Computed values

When Mo solute atom in the [001]-tilt Σ5 (210) symmetric grain boundary of bcc W (substituting on the most open W site, one solute atom per 0.90 nm²) is calculated with DFT (r2SCAN) (remark: this method missed its lab check), the segregation energy from a substitutional site in bulk W (negative if bound) is -0.11 eV.